Calculated properties

* diamond cubic silicon, nearest-neighbor Al_Si–In_Si pair, charge -1, spin 1/2, about C3v symmetry, nucleus: Si with 4 Si at 2.35 to 2.36 Å, 5.81 Å from the atom with the most spin, mean of 3 alike: DD-PBE0 on HSE06 geometries (remark: the isotropic part lacks core polarization) Fermi-contact hyperfine coupling a for silicon-29 -8.83 MHz, axial spin-dipolar term b of the ²⁹Si A-tensor (A∥ = a_iso + 2b) -1.63 MHz
* reaction cyclo[C(CH3)(Si)CHCHCHCH]* → (MeCp)* + Si* on Si-terminated PtSi(011) (axes b < a < c): RPBE//rev-vdW-DF2 transition-state energy relative to the adsorbed reactant 0.68 eV
* the gas-phase dissociative ionization e⁻ + B2(OH)4 → HOBB(OH)2⁺ + OH + 2 e⁻, parent molecule: tetrahydroxydiboron: CCSD(T)//ωB97X-D3(BJ) (remark: not checked against measurements; a structure keeps a stray imaginary mode) thermochemical reaction threshold ΔE(0 K) 12.48 eV
* reactant complex for MoCl5 + Si(OOH)(OSiH3)3 → Mo(OOSi(OSiH3)3)Cl4 + HCl in the gas phase, doublet; second reactant: a molecular model of a hydroperoxide; surface modeled: silica: PBE0-D3(BJ)//ωB97X-D3(BJ) (remark: not checked against measurements) 298 K enthalpy referenced to the isolated reactants -70.1 kJ mol⁻¹
* amorphous indium gallium zinc oxide with an atomic ratio of In:Ga:Zn = 3:1:1, In atom (bonded to 5 O; 3.61 Å from the defect) at an O vacancy holding one H (charge +1; as H on metal; the missing O was bonded to 1 In and 3 Zn; nearest metals Zn at 2.0 Å, Zn at 2.1 Å, Zn at 2.4 Å, In at 2.5 Å and In at 3.0 Å): HSE06 on r2SCAN geometries (remark: such values missed their lab check, which had only other elements; a learned potential made the glass) ¹¹⁵In quadrupolar coupling constant C_Q 253 MHz
* gas-phase dissociation PCl2(SMe) → PCl(SMe) + Cl: PBE0-D3(BJ)//ωB97X-D3(BJ) (remark: not checked against measurements) 0 K bond dissociation energy 3.28 eV
* an adlayer of CH3CH(CH3)O on Si-terminated TiSi(210) (axes b < c < a), 0.97 nm² cell: optB88-vdW//rev-vdW-DF2 (remark: not checked against measurements; the surface itself rearranges; at best metastable in rev-vdW-DF2; a forced packing, past saturation) coverage-dependent average formation energy per adsorbate, θ = 7.2 nm⁻², relative to CH4, H2O and H2 in the gas phase 1.86 eV
* isolated system of one neutral manganese atom and one neutral gold atom, lowest-energy state found, separate α and β spatial orbitals: scalar-relativistic PBE0 (remark: unlike r2SCAN's) net number of unpaired spins at a separation of 0.5 Å 0.00, net number of unpaired spins at a separation of 1.3 Å 2
* Ir(111) + adatom, reaction IrCl2(CO)2* → IrCl2(CO)2(g) at the added Ir atom (originally bonded to 3 Ir), 1.59 nm² supercell: RPBE//r2SCAN+rVV10 (remark: not checked against measurements; a state may be metastable; a structure isn't fully relaxed) desorption energy (E_des) of the etch product 2.17 eV
* methylated amorphous SiO2 (a model of SiOCH), with 2.8 Si-CH3 and 1.4 OH per nm², reaction O-H* + Ru(EtCp)2 → O-Ru(EtCp)* + EtCpH (Ru(EtCp)2 = bis(ethylcyclopentadienyl)ruthenium) at a full inhibitor layer of bis(dimethylamino)dimethylsilane (bound by SiMe2(NMe2)2 + H* → SiC4H12N* + C2H7N; 0.7 per nm²), 1.45 nm² cell: HSE06-D3(BJ)//r2SCAN+rVV10 (remark: not checked against measurements; an unconfirmed saddle; one patch of a glass that a learned potential made; the slab may have a lower form) apparent activation energy relative to the separated reactants 1.80 eV, Ea from the adsorbed state 2.67 eV, TS energy on the inhibited surface relative to that on the uninhibited surface, each at its best site 0.56 eV
* amorphous InGaZnO4 with a low mass density of 5.53 g cm⁻³, O atom (bonded to 2 Ga and 1 Zn; 2.57 Å from the defect) at an O vacancy holding one H (charge +1; as H on metal; the missing O was bonded to 1 Ga and 2 Zn; nearest metals Ga at 1.7 Å, Zn at 2.0 Å, Ga at 3.0 Å, Zn at 3.1 Å and Ga at 3.7 Å): HSE06 on r2SCAN geometries (remark: such values missed their lab check; a learned potential made the glass; the sign means little, as η is near 1) oxygen-17 quadrupolar coupling C_Q 4.53 MHz
* monoclinic zirconia (space group P21/c, monoclinic), nearest-neighbor Cl_O–V_O pair, in the most stable geometry along its diffusion pathway: r2SCAN (remark: a rival form or path lies close; not checked against measurements) relaxation volume in charge state +1 with the Fermi level at the valence band maximum 1.0 Å3, trace of the relaxation volume tensor for q = +1, EF at the CBM 1.1 Å3
* wurtzite gallium nitride, O_i, direction-averaged, q = -2, n_def = 1e20 cm⁻³, carrier-phonon scattering not included: PBEsol (partly with r2SCAN force constants) + T-matrix and Boltzmann transport (remark: the same calculation in r2SCAN missed its lab check on dopants that give free carriers; the defect's scattering is probably a little low) κL (300 K, massless defect, IFC perturbation only) 95.5 W/m-K
* 4H-silicon carbide (space group P63mc, hexagonal), nearest-neighbor Sc_Si–H_i pair, 4H polytype, charge 0, Cs symmetry, local vibrational mode: the highest of 4, mainly a stretch of C-H: HSE06 at r2SCAN's lattice harmonic frequency ω 3122 1/cm
* the gas-phase abstraction Ni(dmap)2 + H → Ni(CH3N(CH3)CH2CH(CH2)O)(dmap) + H2, dmap: 1-dimethylamino-2-propoxide: ωB97X-D3(BJ) (remark: spin-contaminated) activation entropy at 298 K and 1 bar relative to the separated reactants on the doublet surface -87.9 J/(mol K), change in zero-point energy on going from the free reactants to the doublet transition state -6.3 kJ mol⁻¹
* the reaction AlH(acac)* → Al(acac)* + H* on Al/Ni-terminated NiAl(110), acac: acetylacetonate: optB88-vdW//rev-vdW-DF2 (remark: this method puts whole depositions too far uphill) ΔrE for separately adsorbed species -0.01 eV
* gaseous O2, name: oxygen: r2SCAN-D4//ωB97X-D3(BJ) (remark: the singlet is spin-contaminated, so the true gap is probably about twice this) singlet–triplet electronic energy gap (ES − ET) 0.50 eV
* hydrogen-transfer step HCOOH* + Me-amd* → HCOO* + HMe-amd* over Ru(10-11), HMe-amd: N,N'-dimethylacetamidine, Me-amd: N,N'-dimethylacetamidinate: harmonic transition-state theory on r2SCAN+rVV10//rev-vdW-DF2 (remark: the same calculation in rev-vdW-DF2 missed its lab check on barriers) log10 k_fwd (s⁻¹ per site, unit coverages) at 200 °C 6.7, log10 k_fwd (s⁻¹ per site, unit coverages) at 300 °C 7.8, log10 k_fwd (s⁻¹ per site, unit coverages) at 400 °C 8.5, log10 kb (s⁻¹ per site, unit coverages) at 300 °C 3.1
* H-decorated Σ5(001) twist GB in fcc-Rh, interstitial, 1.38 solute atoms/nm²: PBEsol + Landauer transport (remark: the same calculation in r2SCAN missed its lab check on pure metals' clean boundaries; may not be converged) added area-specific resistance vs. the undoped boundary 0.009 fΩ m², specific resistance (resistance × area) 0.430 fΩ m², average electron reflection coefficient 50.4 %, specific Landauer conductance (per unit area) 1.172 ×10¹⁵ S/m²
* a (001) superlattice of anatase TiO2 and SiO2, 3 and 1 cation planes in turn, stress-free, space group C2, the ideal anatase cell's axes a ≤ b: PBEsol (remark: not checked against measurements) unit-cell edge length a 3.625 Å, unit-cell edge length b 3.625 Å, lattice parameter c 9.673 Å, formula unit volume Vfu 31.70 Å3, greatest deviation of any interaxial angle from 90° 2.7 °
* the gas-phase dissociative electron attachment e⁻ + [MgF2]2 → MgF2⁻ + MgF2: ωB97M-V//ωB97X-D3(BJ) (remark: not checked against measurements) thermochemical reaction threshold ΔE(0 K) 1.92 eV
* clean monoclinic HfO2(-111) surface, one impact of a neutral 15 eV Ar atom, 0° off-normal, 0 K slab, initial line of flight 0.80 Å from O (z = 1.2 Å) and 1.59 Å from Hf (z = 1.2 Å), depth z positive into the slab from the outermost host atom: r2SCAN molecular dynamics (remark: the total energy wasn't well conserved; one trajectory, not a mean) potential energy gain after 227.7 fs 5.35 eV
* β-phase Si3N4(0001) with surface group densities of 6.0 nm⁻² (NH2) and 6.0 nm⁻² (NH), reaction N-H* + SiCl4 → N-SiCl3* + HCl (first ligand exchange), 1.50 nm² supercell: ωB97M-V//r2SCAN+rVV10 (remark: not checked against measurements) ΔE_ads before reaction (negative if bound) -0.45 eV, E(separated products) − E(separated reactants) -0.37 eV, E(adsorbed products) − E(separated reactants), before desorption -0.30 eV, desorption energy of the gaseous product -0.07 eV
* aniline adsorbed on hydroxylated hexagonal La2O3(0001), with 10.0 OH per nm², coverage 0.83 per nm², intact: r2SCAN+rVV10 (remark: one of several forms of this termination; the surface is metastable, as it has a lower form; a bond of the surface opens) closest bonding distance of adsorbate N to surface La 2.85 Å, smallest H-acceptor separation among adsorbate-donated N-H···O hydrogen bonds 1.85 Å, maximum change in N–H bond length upon adsorption 0.026 Å, maximum change in C–N bond length upon adsorption -0.014 Å